{"compound": "Ga-doped Si3Ge (P-4m2, 1.56% of Ge sites substituted, 1.9×10²⁰ cm⁻³)", "system": "ordered alloy, neutral dopants in a periodic supercell, undoped r2SCAN lattice parameters, without SOC", "method": "TASK on r²SCAN geometries", "remark": "not checked against measurements", "energy of the conduction valley at 0.33 of the way from Γ to Z relative to the band edge (undoped host) [eV]": 0.254, "change on doping in the energy of the conduction valley at 0.33 of the way from Γ to Z relative to the band edge [eV]": -0.003}